## monoclinic SnTa₂O₆ (C2/m)
r2SCAN results
formation energy: -2.7 eV atom⁻¹